DFT results

Q: What does r2SCAN shifted to the HSE06 gap give for rhombohedral AlIrF6 [R-3, no. 148]?
A: The real part of the refractive index at 589 nm with the electric field perpendicular to c is 1.60 and the index of refraction along c at a wavelength of 589 nm is 1.61.

Task: estimate the r2SCAN result for tetragonal RhPdZn2 [P4/mmm, no. 123].
Answer: ħω_p (intraband, unscreened) 5.71 eV, lowest bare plasma energy over all polarisations 5.58 eV, lowest-energy plasmon 18.81 eV, −ε′/ε″ (633 nm) 0.25, absorptance averaged over the solar spectrum in the opaque limit 40 % and daylight transmittance of a 10 nm film 28 %